| compound | space group | system | functional | result |
|---|---|---|---|---|
| magnesium aluminate spinel | #227 | P-for-O substitution (P<sub>O</sub>) | DD-RSH-CAM | distance from the P atom to its nearest neighbour, O (charge +3) 1.69 Å; displacement of the P atom from the lattice site (charge +3) 1.16 Å; distance from the P atom to its nearest neighbour, Mg (charge +1) 2.36 Å; displacement of the P atom from the lattice site (charge +1) 0.58 Å; distance from the P atom to its nearest neighbour, Al (charge 0) 2.27 Å; displacement of the P atom from the lattice site (charge 0) 0.47 Å |
| Aurivillius-phase SrBi2Ta2O9 | Cmc21 | P on Bi's site | DD-RSH-CAM | distance from the P atom to its nearest neighbour, O (charge +2) 1.52 Å; displacement of the P atom from the lattice site (charge +2) 0.70 Å; distance from the P atom to its nearest neighbour, O (charge 0) 1.48 Å; displacement of the P atom from the lattice site (charge 0) 0.71 Å |